Computed values

HSE06 ΔSCF on r²SCAN+rVV10 geometries gives a surface Y atom (bonded to 5 O, and to O of the adsorbate; 1.0 Å below the adsorbate-free surface's top heavy atom) beside reacted MoO2Cl2 (split into ClMoO2 (on O and Y) and Cl (on Y)) on bare (111) surface of cubic bixbyite Y₂O₃ (coverage = 0.52/nm2) (remark: its lab check passed, but had no case like this; other products may be lower; less sure for a transition metal in a compound) an Y 3d5/2 BE shift from the substrate signal of 0.49 eV.